PBEsol gives Ca2SbI [P3m1] a volume of 38 Å³ per atom.